First-principles data

- uncovered (110) face of molybdenum, band of the bend of CH bonded to two C and two Mo (the 7th highest in wavenumber of 7 such; 3 modes per cell) at the reacting site before the step C5H5* + H* → CpH (earlier: CpH dissociates at a bond to H), 1.1 nm² supercell: r²SCAN+rVV10 share of the named motion in the band 69 %
- otherwise H-terminated Si(110), band of the Si-C stretch of CH3 bonded to Si (mixed with the wag of SiH2 bonded to C and Si; one mode per cell) at the reacting site before the step SiH2CH3* → SiH* + CH4(g) (at two bonded surface atoms (Si-SiH2CH3 and Si-H)), 1.3 nm² supercell: r²SCAN+rVV10 share of the named motion in the band 75 %
- (-111) facet of monoclinic HfO2 hydroxylated to 2.3 terminal and 2.3 bridging OH sites per nm², band of the antisymmetric Hf-O stretch of O bonded to two Hf (mixed with the antisymmetric Hf-O stretch of O bonded to three Hf; one mode per cell) at the reacting site after the step O-H* + O-HfCl3* → (O)2HfCl2* + HCl (earlier: HfCl4 binds at O-H and loses Cl as HCl), 1.3 nm² supercell: r²SCAN+rVV10 (remark: the product may have lower forms) share of the named motion in the band 68 %
- uncovered (111) face of rhodium, band of the up-and-down vibration of H bonded to three Rh (one mode per cell) at the reacting site before the step OMe* + H* → MeOH (earlier: MeOH dissociates at a bond to H), 1.0 nm² supercell: r²SCAN+rVV10 share of the named motion in the band 77 %
- amorphous SiO2 surface carrying 4.1 × 10¹⁴ OH/cm², band of the bend of OH bonded to Si (mixed with the motion of the slab's own bonds; the 3rd highest in wavenumber of 3 such; one mode per cell) at the reacting site before the step O-H* + Hf(NEtMe)4 → O-Hf(NEtMe)3* + HNEtMe, 1.5 nm² supercell: r²SCAN+rVV10 (remark: one small patch, and a learned potential made the glass; less sure, as it couples to atoms that were held) share of the named motion in the band 69 %
- NH2/NH-terminated β-Si3N4(0001) (6.0 NH2 nm⁻², 6.0 NH nm⁻²), band of the wag of NH2 bonded to Hf and Si (the 3rd highest in wavenumber of 3 such; one mode per cell) at the reacting site before the step N-HfCl3* + N2H4 → N-HfCl2(NHNH2)* + HCl (earlier: HfCl4 binds at N-H and loses Cl as HCl), 1.5 nm² supercell: r²SCAN+rVV10 (remark: less sure, as it couples to atoms that were held) share of the named motion in the band 78 %
- AlN(10-10), with one NH2 on each top Al and one H on each top N, band of the torsion of CH3 bonded to N (mixed with the skeletal bend at Hf bonded to five N; rock of CH3 bonded to N; one mode per cell) at the reacting site after the step N-H* + Hf(NMe2)4 → N-Hf(NMe2)3* + HNMe2, 0.9 nm² cell: r²SCAN+rVV10 (remark: noisy force constants; the product may have lower forms; less sure, as it couples to atoms that were held) share of the named motion in the band 42 %
- amorphous InGaZnO4 surface carrying 6.9 × 10¹⁴ OH/cm², band of the bend of OH bonded to Ga and W (mixed with the W-F stretch of F bonded to W; the lower in wavenumber of 2 such; one mode per cell) at the reacting site before the step O-H* + O-WF5* → (O)2WF4* + HF (earlier: WF6 binds at O-H and loses F as HF), 1.2 nm² supercell: r²SCAN+rVV10 (remark: one small patch, and a learned potential made the glass) share of the named motion in the band 69 %